First-principles data

Calculations on recoil-free γ-ray resonance absorption by antimony-121 in Ti10MnSb5 (I422) with r2SCAN yield a mean isomer shift against InSb of 2.34 mm/s.